{"compound": "hydroxylated hexagonal La₂O₃(0001) surface at a coverage of 10.0 OH nm⁻²", "system": "O atom (in HO2; bonded to O, and to 3 La of the surface) of the adsorbed product of the step OH* + H2O2 → OOH* + H2O, coverage 0.83 per nm²", "method": "PBEsol ΔSCF on r2SCAN+rVV10 geometries", "remark": "its lab check passed, but had no case like this; one of several forms of this termination; the surface is metastable, as it has a lower form; the substrate's O line converged slowly; the product may have lower forms; a little less sure, as it converged slowly", "core-level O 1s binding-energy shift (relative to the substrate's own line) [eV]": 3.02}
{"compound": "monoclinic zirconium oxide", "system": "Hf(Zr)–Hf(Zr), charge 0, atom: O with 2 Hf at 2.14 to 2.25 Å and 2 Zr at 2.17 to 2.28 Å, 2.1 Å from the defect", "method": "r2SCAN ΔSCF", "remark": "such values missed their lab check", "core-level O 1s binding-energy shift (relative to the same site in the perfect crystal) [eV]": 0.04, "core-level O 1s binding-energy shift (relative to the mean over O's sites in the perfect crystal) [eV]": 0.26, "initial-state part of the O 1s shift (relative to the same site in the perfect crystal) [eV]": -0.03, "final-state (screening) part of the O 1s shift (relative to the same site in the perfect crystal) [eV]": 0.07}
{"compound": "O-covered Ir(111) (0.25 ML, fcc sites, 2×2)", "system": "O atom (bonded to S) of intact adsorbed SOCl2, coverage 0.98 per nm²", "method": "PBEsol ΔSCF on r2SCAN+rVV10 geometries", "remark": "not checked against measurements; at best metastable, as a reacted form is lower", "core-level O 1s binding-energy shift (relative to O bonded to S in gaseous SOCl2, after adding the adsorbate-free surface's work function) [eV]": -2.63}
{"compound": "non-crystalline In–Ga–Zn oxide with [In]:[Ga]:[Zn] = 1:3:6", "system": "O atom (of those within 4 Å) whose 1s level changes most at an O vacancy holding one H (charge -1; with two electrons trapped on metals)", "method": "HSE06 ΔSCF on r2SCAN geometries", "remark": "not checked against measurements; a learned potential made the glass; without the cell's charged background, about 0.2 eV higher per unit of positive charge; some sites may ionize in a larger cell; some sites aren't minima in HSE06; some sites include a lasting rearrangement of the glass; most sites are probably less stable than at charge +1", "core-level O 1s binding-energy shift (relative to its element's mean in the defect-free film, mean over the 3 sites where it's bonded to 1 In, 1 Ga and 2 Zn) [eV]": -0.62, "core-level O 1s binding-energy shift (relative to its element's mean in the defect-free film, mean over the 5 sites where it's bonded to 4 Zn) [eV]": -0.64}